## low-density a-InGaZnO4 (ρ = 5.24 g/cm³), Ga atom (bonded to 4 O at 1.83 to 1.89 Å) (the lower in coupling of 2 such), defect-free, quenched sample 4
r2SCAN with semicore states results
remark: such values missed their lab check; a learned potential made the glass
C_Q(⁷¹Ga): -9.3 MHz

## Ga2O3 with an amorphous structure, Ga atom (bonded to 5 O; 3.77 Å from the defect) at an O vacancy holding one H (charge -1; as H on metal; the missing O was bonded to 3 Ga; nearest metals Ga at 1.3 Å, Ga at 1.8 Å, Ga at 2.5 Å, Ga at 3.0 Å and Ga at 3.1 Å)
HSE06 on r2SCAN geometries results
remark: such values missed their lab check; a learned potential made the glass; metals trap two of the electrons, and in HSE06 such forms are almost never as stable as charge +1
C_Q(⁷¹Ga): -15.4 MHz

## In-Ga-Zn oxide (amorphous, 2:1:1 metal atomic ratio), Ga atom (bonded to 4 O; 3.90 Å from the defect) at an O vacancy (charge +2; the missing O was bonded to 3 In and 1 Zn; nearest metals In at 2.1 Å, In at 2.4 Å, Zn at 2.5 Å, In at 2.8 Å and Zn at 3.1 Å)
r2SCAN results
remark: such values missed their lab check; a learned potential made the glass; includes a lasting rearrangement of the glass
C_Q(⁷¹Ga): 14.9 MHz
EFG asymmetry parameter η: 0.34

## amorphous InGaO_x (In/Ga = 1/1), Ga atom (bonded to 5 O at 1.87 to 2.06 Å), defect-free, quenched sample 1
r2SCAN with semicore states results
remark: such values missed their lab check; a learned potential made the glass
C_Q(⁷¹Ga): 14.4 MHz

## amorphous InGaO_x (In/Ga = 1/5), Ga atom (bonded to 4 O at 1.83 to 1.97 Å), defect-free, quenched sample 2
r2SCAN results
remark: such values missed their lab check; a learned potential made the glass
C_Q(⁷¹Ga): 18.4 MHz
EFG asymmetry parameter η: 0.79

## In-Ga-Zn oxide (amorphous, 1:3:2 metal atomic ratio), Ga atom (bonded to 4 O; 3.64 Å from the defect) at interstitial H (charge +1; as a hydroxyl; nearest metals Ga at 2.3 Å, Zn at 2.7 Å, In at 2.7 Å, Ga at 2.9 Å and In at 2.9 Å)
HSE06 on r2SCAN geometries results
remark: such values missed their lab check; a learned potential made the glass
C_Q(⁷¹Ga): -14.2 MHz

## In-Ga-Zn oxide (amorphous, 1:2:1 metal atomic ratio), Ga atom (bonded to 5 O; 3.81 Å from the defect) at interstitial H (charge -1; as H on metal; nearest metals Ga at 1.6 Å, Zn at 2.1 Å, Ga at 2.7 Å, Ga at 3.1 Å and Ga at 3.2 Å)
r2SCAN results
remark: such values missed their lab check; a learned potential made the glass; usually not the lowest form at this charge; includes a lasting rearrangement of the glass
C_Q(⁷¹Ga): -8.9 MHz
EFG asymmetry parameter η: 0.62

## In-Ga-Zn oxide (amorphous, 5:1:6 metal atomic ratio), Ga atom (bonded to 4 O; 3.29 Å from the defect) at an O vacancy holding one H (charge -1; as H on metal; the missing O was bonded to 4 In; nearest metals In at 1.7 Å, In at 2.2 Å, In at 2.3 Å, In at 2.6 Å and In at 3.7 Å)
LAK on r2SCAN geometries results
remark: such values missed their lab check; a learned potential made the glass; it may ionize in a larger cell; metals trap two of the electrons, and in HSE06 such forms are almost never as stable as charge +1
C_Q(⁷¹Ga): 13.7 MHz